Relaxed structures from a DFT study of atomic Al adsorbed on Al-terminated D023-ZrAl3(110)

They can include metastable forms and reference structures, such as a clean host or a free molecule. Learned potentials proposed many of the starting structures, and made any amorphous part.

A slab (Al67Zr18), relaxed in rev-vdW-DF2 with the first 48 atoms held:
85
Lattice="12.1265 0 0 -0.2084 12.1247 0 0 0 22.5" pbc="T T F"
Al 6.063 0 6
Al 0.993 1.01 6
Al 8.05 2.021 6
Al 2.979 3.031 6
Al 10.036 4.042 6
Al 4.966 5.052 6
Al -0.104 6.062 6
Al 6.952 7.073 6
Al 1.882 8.083 6
Al 8.938 9.094 6
Al 3.869 10.104 6
Al 10.925 11.114 6
Al 3.529 0.505 7.417
Zr 10.662 1.439 7.417
Zr 5.437 2.602 7.417
Al 0.444 3.537 7.417
Al 7.502 4.546 7.417
Zr 2.508 5.481 7.417
Zr 9.41 6.644 7.417
Al 4.416 7.579 7.417
Al 11.474 8.588 7.417
Zr 6.481 9.523 7.417
Zr 1.256 10.685 7.417
Al 8.389 11.62 7.417
Al 6.063 0 8.834
Al 0.993 1.01 8.834
Al 8.05 2.021 8.834
Al 2.979 3.031 8.834
Al 10.036 4.042 8.834
Al 4.966 5.052 8.834
Al -0.104 6.062 8.834
Al 6.952 7.073 8.834
Al 1.882 8.083 8.834
Al 8.938 9.094 8.834
Al 3.869 10.104 8.834
Al 10.925 11.114 8.834
Zr 3.451 0.581 10.25
Al 10.584 1.516 10.25
Al 5.515 2.525 10.25
Zr 0.522 3.46 10.25
Zr 7.423 4.623 10.25
Al 2.43 5.558 10.25
Al 9.488 6.567 10.25
Zr 4.495 7.502 10.25
Zr 11.396 8.665 10.25
Al 6.403 9.599 10.25
Al 1.334 10.608 10.25
Zr 8.467 11.543 10.25
Al 8.045 2.021 11.59
Al 10.036 4.046 11.59
Al -0.102 6.06 11.59
Al 1.883 8.084 11.611
Al 3.868 10.104 11.612
Al 5.857 12.123 11.59
Al 1.006 1.025 11.725
Al 2.962 3.028 11.728
Al 4.973 5.06 11.709
Al 6.945 7.065 11.71
Al 8.943 9.111 11.729
Al 10.911 11.101 11.725
Zr 10.646 1.456 13.048
Al 4.419 7.579 13
Zr 5.435 2.611 13.073
Zr 2.502 5.511 13.075
Zr 9.4 6.646 13.074
Zr 6.453 9.531 13.072
Zr 1.263 10.677 13.062
Al 3.458 0.576 13.428
Al 0.503 3.483 13.422
Al 7.414 4.632 13.439
Al 11.399 8.658 13.428
Al 8.445 11.563 13.423
Al 6.059 0.021 14.245
Al 8.048 2.035 14.244
Al 10.023 4.043 14.243
Al 12.001 6.066 14.244
Al 1.88 8.1 14.319
Al 3.852 10.101 14.322
Al 0.99 1.023 14.545
Al 10.913 11.118 14.544
Al 2.964 3.019 14.557
Al 4.944 5.075 14.584
Al 6.921 7.097 14.585
Al 8.949 9.109 14.558
Al 4.386 7.585 15.623

A slab (Al67Zr18), relaxed in rev-vdW-DF2 with the first 48 atoms held:
85
Lattice="12.1265 0 0 -0.2084 12.1247 0 0 0 22.5" pbc="T T F"
Al 6.063 0 6
Al 0.993 1.01 6
Al 8.05 2.021 6
Al 2.979 3.031 6
Al 10.036 4.042 6
Al 4.966 5.052 6
Al -0.104 6.062 6
Al 6.952 7.073 6
Al 1.882 8.083 6
Al 8.938 9.094 6
Al 3.869 10.104 6
Al 10.925 11.114 6
Al 3.529 0.505 7.417
Zr 10.662 1.439 7.417
Zr 5.437 2.602 7.417
Al 0.444 3.537 7.417
Al 7.502 4.546 7.417
Zr 2.508 5.481 7.417
Zr 9.41 6.644 7.417
Al 4.416 7.579 7.417
Al 11.474 8.588 7.417
Zr 6.481 9.523 7.417
Zr 1.256 10.685 7.417
Al 8.389 11.62 7.417
Al 6.063 0 8.834
Al 0.993 1.01 8.834
Al 8.05 2.021 8.834
Al 2.979 3.031 8.834
Al 10.036 4.042 8.834
Al 4.966 5.052 8.834
Al -0.104 6.062 8.834
Al 6.952 7.073 8.834
Al 1.882 8.083 8.834
Al 8.938 9.094 8.834
Al 3.869 10.104 8.834
Al 10.925 11.114 8.834
Zr 3.451 0.581 10.25
Al 10.584 1.516 10.25
Al 5.515 2.525 10.25
Zr 0.522 3.46 10.25
Zr 7.423 4.623 10.25
Al 2.43 5.558 10.25
Al 9.488 6.567 10.25
Zr 4.495 7.502 10.25
Zr 11.396 8.665 10.25
Al 6.403 9.599 10.25
Al 1.334 10.608 10.25
Zr 8.467 11.543 10.25
Al 8.054 2.021 11.59
Al 10.032 4.044 11.59
Al -0.104 6.062 11.611
Al 1.883 8.083 11.611
Al 3.867 10.106 11.59
Al 5.855 12.12 11.59
Al 1.01 1.015 11.728
Al 2.967 3.017 11.725
Al 4.98 5.065 11.724
Al 6.948 7.056 11.728
Al 8.946 9.101 11.709
Al 10.917 11.107 11.709
Zr 5.453 2.587 13.049
Al 11.474 8.588 13
Zr 10.665 1.43 13.074
Zr 2.501 5.489 13.062
Zr 9.439 6.638 13.073
Zr 6.491 9.52 13.073
Zr 1.263 10.657 13.074
Al 3.469 0.56 13.422
Al 0.515 3.466 13.426
Al 7.446 4.606 13.421
Al 4.489 7.509 13.425
Al 8.477 11.534 13.435
Al 8.051 2.009 14.243
Al 10.041 4.022 14.243
Al 3.889 10.1 14.242
Al 5.868 12.123 14.242
Al -0.088 6.065 14.32
Al 1.882 8.066 14.319
Al 2.981 3.02 14.545
Al 4.977 5.05 14.543
Al 1.006 1.021 14.558
Al 6.94 7.058 14.556
Al 8.966 9.073 14.585
Al 10.947 11.089 14.585
Al 11.492 8.57 15.624
